Simulation summary

amorphous InGaZnO4 cooled from the melt at 3 K/ps, O atom (bonded to 2 In and 2 Zn; 3.71 Å from the defect) at interstitial H (charge -1; as H on metal; nearest metals In at 1.7 Å, Zn at 2.5 Å, Ga at 2.7 Å, Ga at 2.7 Å and Ga at 3.6 Å) / r2SCAN meta-GGA (remark: not checked against measurements; a learned potential made the glass; usually not the lowest form at this charge; includes a lasting rearrangement of the glass; without the cell's charged background, about 0.2 eV higher per unit of positive charge; with the core hole its sign may differ) / initial-state contribution to the O 1s binding energy shift from the average over O atoms in the defect-free film: -0.19 eV / initial-state chemical shift of the O 1s XPS binding energy from the same atom's defect-free value: 0.07 eV
Cu (copper) in Fm-3m, No. 225, substitutional Zn (Cu site) at the 1/2⟨110⟩ dislocation of edge character, b = 1/2⟨110⟩, ξ ∥ ⟨112⟩, (111) glide plane, defect repeated periodically every 8.7 Å along the line / r2SCAN on PBEsol geometries (remark: this method missed its lab check) / binding energy to the dislocation (positive = attractive): 0.09 eV